## gaseous GeBr, name: bromogermylidyne radical
binary-encounter-Bethe (BEB) theory on Hartree-Fock orbitals with an ωB97M-V threshold results
remark: not checked against measurements
total ionisation cross section σ_ion for 8 eV electrons: 0.141 Å²
total ionisation cross section σ_ion for 10 eV electrons: 0.593 Å²
total ionisation cross section σ_ion for 12 eV electrons: 1.21 Å²
total ionisation cross section σ_ion for 15 eV electrons: 2.82 Å²
total ionisation cross section σ_ion for 20 eV electrons: 4.90 Å²
total ionisation cross section σ_ion for 30 eV electrons: 7.15 Å²

## gaseous Ru(MeCp), name: (methylcyclopentadienyl)ruthenium
binary-encounter-Bethe (BEB) theory on Hartree-Fock orbitals with an ωB97M-V threshold results
remark: not checked against measurements; Hartree-Fock's electronic state may differ from DFT's
total ionisation cross section σ_ion for 8 eV electrons: 0.517 Å²
total ionisation cross section σ_ion for 10 eV electrons: 1.47 Å²
total ionisation cross section σ_ion for 12 eV electrons: 2.90 Å²
total ionisation cross section σ_ion for 15 eV electrons: 5.16 Å²
total ionisation cross section σ_ion for 20 eV electrons: 9.34 Å²
total ionisation cross section σ_ion for 30 eV electrons: 15.2 Å²

## gaseous Ag(PH3), name: (phosphine)silver
binary-encounter-Bethe (BEB) theory on Hartree-Fock orbitals with an ωB97M-V threshold results
remark: not checked against measurements; Hartree-Fock's electronic state may differ from DFT's
total ionisation cross section σ_ion for 8 eV electrons: 1.14 Å²
total ionisation cross section σ_ion for 10 eV electrons: 1.90 Å²
total ionisation cross section σ_ion for 12 eV electrons: 2.49 Å²
total ionisation cross section σ_ion for 15 eV electrons: 3.44 Å²
total ionisation cross section σ_ion for 20 eV electrons: 5.51 Å²
total ionisation cross section σ_ion for 30 eV electrons: 8.12 Å²

## gaseous Mo(OH)2, name: dihydroxomolybdenum
binary-encounter-Bethe (BEB) theory on Hartree-Fock orbitals with an ωB97M-V threshold results
remark: not checked against measurements; Hartree-Fock's electronic state may differ from DFT's
total ionisation cross section σ_ion for 8 eV electrons: 0.0212 Å²
total ionisation cross section σ_ion for 10 eV electrons: 0.274 Å²
total ionisation cross section σ_ion for 12 eV electrons: 0.648 Å²
total ionisation cross section σ_ion for 15 eV electrons: 1.53 Å²
total ionisation cross section σ_ion for 20 eV electrons: 3.29 Å²
total ionisation cross section σ_ion for 30 eV electrons: 5.76 Å²

## gaseous Fe(CO)4, name: tetracarbonyliron
binary-encounter-Bethe (BEB) theory on Hartree-Fock orbitals with an ωB97M-V threshold results
remark: not checked against measurements; Hartree-Fock's electronic state may differ from DFT's; a ground state's spin is unsure
total ionisation cross section σ_ion for 8 eV electrons: 0.0155 Å²
total ionisation cross section σ_ion for 10 eV electrons: 0.335 Å²
total ionisation cross section σ_ion for 12 eV electrons: 0.677 Å²
total ionisation cross section σ_ion for 15 eV electrons: 1.18 Å²
total ionisation cross section σ_ion for 20 eV electrons: 2.59 Å²
total ionisation cross section σ_ion for 30 eV electrons: 6.41 Å²

## gaseous GaMe(OEt), name: ethoxo(methyl)gallium
binary-encounter-Bethe (BEB) theory on Hartree-Fock orbitals with an ωB97M-V threshold results
remark: not checked against measurements
total ionisation cross section σ_ion for 8 eV electrons: 0.0617 Å²
total ionisation cross section σ_ion for 10 eV electrons: 0.346 Å²
total ionisation cross section σ_ion for 12 eV electrons: 0.694 Å²
total ionisation cross section σ_ion for 15 eV electrons: 1.73 Å²
total ionisation cross section σ_ion for 20 eV electrons: 4.48 Å²
total ionisation cross section σ_ion for 30 eV electrons: 8.49 Å²

## gaseous GaH(NMe2)2, name: bis(dimethylamido)hydridogallium
binary-encounter-Bethe (BEB) theory on Hartree-Fock orbitals with an ωB97M-V threshold results
remark: not checked against measurements
total ionisation cross section σ_ion for 8 eV electrons: 0.0405 Å²
total ionisation cross section σ_ion for 10 eV electrons: 0.481 Å²
total ionisation cross section σ_ion for 12 eV electrons: 1.12 Å²
total ionisation cross section σ_ion for 15 eV electrons: 2.64 Å²
total ionisation cross section σ_ion for 20 eV electrons: 6.49 Å²
total ionisation cross section σ_ion for 30 eV electrons: 12.4 Å²

## gaseous Mo(PhEt), name: (ethylbenzene)molybdenum
binary-encounter-Bethe (BEB) theory on Hartree-Fock orbitals with an ωB97M-V threshold results
remark: not checked against measurements; Hartree-Fock's electronic state may differ from DFT's
total ionisation cross section σ_ion for 8 eV electrons: 1.98 Å²
total ionisation cross section σ_ion for 10 eV electrons: 3.82 Å²
total ionisation cross section σ_ion for 12 eV electrons: 5.79 Å²
total ionisation cross section σ_ion for 15 eV electrons: 8.93 Å²
total ionisation cross section σ_ion for 20 eV electrons: 14.4 Å²
total ionisation cross section σ_ion for 30 eV electrons: 21.7 Å²

## gaseous HfH2, name: hafnium dihydride
binary-encounter-Bethe (BEB) theory on Hartree-Fock orbitals with an ωB97M-V threshold results
remark: not checked against measurements; Hartree-Fock's electronic state may differ from DFT's; spin-contaminated
total ionisation cross section σ_ion for 8 eV electrons: 0.241 Å²
total ionisation cross section σ_ion for 10 eV electrons: 0.951 Å²
total ionisation cross section σ_ion for 12 eV electrons: 1.73 Å²
total ionisation cross section σ_ion for 15 eV electrons: 3.14 Å²
total ionisation cross section σ_ion for 20 eV electrons: 4.84 Å²
total ionisation cross section σ_ion for 30 eV electrons: 6.43 Å²

## gaseous BMe2(OH2), name: aquadimethylboron
binary-encounter-Bethe (BEB) theory on Hartree-Fock orbitals with an ωB97M-V threshold results
remark: not checked against measurements
total ionisation cross section σ_ion for 8 eV electrons: 0.590 Å²
total ionisation cross section σ_ion for 10 eV electrons: 1.06 Å²
total ionisation cross section σ_ion for 12 eV electrons: 1.43 Å²
total ionisation cross section σ_ion for 15 eV electrons: 2.34 Å²
total ionisation cross section σ_ion for 20 eV electrons: 4.63 Å²
total ionisation cross section σ_ion for 30 eV electrons: 7.94 Å²

## gaseous AlMe(NCO), name: (isocyanato)(methyl)aluminium
binary-encounter-Bethe (BEB) theory on Hartree-Fock orbitals with an ωB97M-V threshold results
remark: not checked against measurements
total ionisation cross section σ_ion for 8 eV electrons: 0.0707 Å²
total ionisation cross section σ_ion for 10 eV electrons: 0.438 Å²
total ionisation cross section σ_ion for 12 eV electrons: 0.758 Å²
total ionisation cross section σ_ion for 15 eV electrons: 1.72 Å²
total ionisation cross section σ_ion for 20 eV electrons: 3.76 Å²
total ionisation cross section σ_ion for 30 eV electrons: 6.87 Å²

## gaseous Rh(OMe), name: methoxorhodium
binary-encounter-Bethe (BEB) theory on Hartree-Fock orbitals with an ωB97M-V threshold results
remark: not checked against measurements; Hartree-Fock's electronic state may differ from DFT's
total ionisation cross section σ_ion for 8 eV electrons: 0.00213 Å²
total ionisation cross section σ_ion for 10 eV electrons: 0.205 Å²
total ionisation cross section σ_ion for 12 eV electrons: 0.813 Å²
total ionisation cross section σ_ion for 15 eV electrons: 2.05 Å²
total ionisation cross section σ_ion for 20 eV electrons: 4.32 Å²
total ionisation cross section σ_ion for 30 eV electrons: 7.41 Å²

## gaseous AlEtCl, name: chloro(ethyl)aluminium
binary-encounter-Bethe (BEB) theory on Hartree-Fock orbitals with an ωB97M-V threshold results
remark: not checked against measurements
total ionisation cross section σ_ion for 8 eV electrons: 0.0926 Å²
total ionisation cross section σ_ion for 10 eV electrons: 0.486 Å²
total ionisation cross section σ_ion for 12 eV electrons: 0.900 Å²
total ionisation cross section σ_ion for 15 eV electrons: 2.29 Å²
total ionisation cross section σ_ion for 20 eV electrons: 5.22 Å²
total ionisation cross section σ_ion for 30 eV electrons: 8.98 Å²

## gaseous HfCp(NMe2)2, name: (cyclopentadienyl)bis(dimethylamido)hafnium
binary-encounter-Bethe (BEB) theory on Hartree-Fock orbitals with an ωB97M-V threshold results
remark: not checked against measurements; Hartree-Fock's electronic state may differ from DFT's
total ionisation cross section σ_ion for 8 eV electrons: 0.842 Å²
total ionisation cross section σ_ion for 10 eV electrons: 1.92 Å²
total ionisation cross section σ_ion for 12 eV electrons: 3.60 Å²
total ionisation cross section σ_ion for 15 eV electrons: 6.42 Å²
total ionisation cross section σ_ion for 20 eV electrons: 12.7 Å²
total ionisation cross section σ_ion for 30 eV electrons: 22.1 Å²

## gaseous Zr(MeCp)2Me(OMe), name: methoxo(methyl)bis(methylcyclopentadienyl)zirconium
binary-encounter-Bethe (BEB) theory on Hartree-Fock orbitals with an ωB97M-V threshold results
remark: not checked against measurements; Hartree-Fock's electronic state may differ from DFT's
total ionisation cross section σ_ion for 8 eV electrons: 0.0141 Å²
total ionisation cross section σ_ion for 10 eV electrons: 0.971 Å²
total ionisation cross section σ_ion for 12 eV electrons: 2.79 Å²
total ionisation cross section σ_ion for 15 eV electrons: 6.09 Å²
total ionisation cross section σ_ion for 20 eV electrons: 13.9 Å²
total ionisation cross section σ_ion for 30 eV electrons: 25.7 Å²

## gaseous InH(OiPr), name: hydrido(isopropoxo)indium
binary-encounter-Bethe (BEB) theory on Hartree-Fock orbitals with an ωB97M-V threshold results
remark: not checked against measurements
total ionisation cross section σ_ion for 8 eV electrons: 0.0437 Å²
total ionisation cross section σ_ion for 10 eV electrons: 0.349 Å²
total ionisation cross section σ_ion for 12 eV electrons: 0.769 Å²
total ionisation cross section σ_ion for 15 eV electrons: 1.98 Å²
total ionisation cross section σ_ion for 20 eV electrons: 4.86 Å²
total ionisation cross section σ_ion for 30 eV electrons: 9.04 Å²